Simulation summary

DFT-PBE run on TaW (Cmmm), uniaxial [001] strain of -0.75% finished: maximum first-shell bond length around tantalum = 2.827 Å, ⟨ε⊥⟩ = 0.290 %
DFT-PBE run on Ta3S4 (C2/m), uniaxial [100] strain of -1% finished: maximum first-shell bond length around tantalum = 2.840 Å, ⟨ε⊥⟩ = 0.292 %
DFT-PBE run on Ta2Mo3Co3 (Amm2), at 9 gigapascals finished: maximum first-shell bond length around tantalum = 3.084 Å, (V − V0)/V0 = -3.681 %
DFT-r2SCAN run on TaNbO5 (Cm), (001)-plane biaxial strain: -1.5% finished: maximum first-shell bond length around tantalum = 2.105 Å, strain perpendicular to the (001) plane = 2.648 %
DFT-PBE run on YTaO4 (yttrium tantalate) (P2_1), (010)-plane biaxial strain: +1% finished: maximum first-shell bond length around tantalum = 2.197 Å, strain perpendicular to the (010) plane = -0.693 %
DFT-PBE run on ZrTaSi2 (Pmmm), at 16 gigapascals finished: maximum first-shell bond length around tantalum = 2.615 Å, (V − V0)/V0 = -9.164 %
DFT-r2SCAN run on TaVCN (Pmm2), uniaxial [100] strain of -0.75% finished: maximum first-shell bond length around tantalum = 2.236 Å, ⟨ε⊥⟩ = 0.128 %
DFT-PBE run on TaNbSe5 (Cm), +3% uniaxial strain along [001] finished: maximum first-shell bond length around tantalum = 2.578 Å, ⟨ε⊥⟩ = -0.019 %
DFT-PBEsol run on NaLiGe2Ta2O10 (C2), at 8 GPa finished: maximum first-shell bond length around tantalum = 1.997 Å, (V − V0)/V0 = -8.253 %
DFT-PBE run on Ti2TaNb3N6 (Cm), -1.2% biaxial strain in the (100) plane finished: maximum first-shell bond length around tantalum = 2.191 Å, strain perpendicular to the (100) plane = 0.467 %
DFT-PBEsol run on Ta3VO10 (Pm) finished: maximum first-shell bond length around tantalum = 2.235 Å
DFT-r2SCAN run on TaVO5 (P21/m), -3% uniaxial strain along [100] finished: maximum first-shell bond length around tantalum = 2.245 Å, ⟨ε⊥⟩ = 0.434 %
PBE+D3(BJ) run on ordered Ta0.5Nb0.5OS (Cm), (100)-plane biaxial strain: +0.8% finished: maximum first-shell bond length around tantalum = 2.130 Å, strain perpendicular to the (100) plane = -0.364 %
DFT-PBEsol run on VTa2NbO8 (Cmmm), (010)-plane biaxial strain: -1% finished: maximum first-shell bond length around tantalum = 2.056 Å, strain perpendicular to the (010) plane = 0.471 %
DFT (LDA) run on TaTi3Si4 (Pmmm), (100)-plane biaxial strain: -2.4% finished: maximum first-shell bond length around tantalum = 2.790 Å, strain perpendicular to the (100) plane = 2.647 %
DFT-r2SCAN run on Ta3CN2 (C2/m), +0.5% uniaxial strain along [100] finished: maximum first-shell bond length around tantalum = 2.385 Å, ⟨ε⊥⟩ = -0.140 %